Within DD-RSH-CAM with spin-orbit coupling, KLiCd3S4 in R3m is found to have a calculated DD-RSH-CAM minimum direct gap minus fundamental gap of 0.00 eV.